Simulation summary

compound & system & method & remark & electron band mass [m₀] \\
\hline
GeSb2SeTe3 & sheet, +0.5% uniaxial strain along a shortest lattice vector & LDA & doubtful: the gap is so narrow that the bands may be inverted & 0.10 \\